CsRb3Na2As2 (P3m1)
functional: HSE
energy of mixing from Rb2NaAs and Cs2NaAs in the P63/mmc structure: 3.306 meV/atom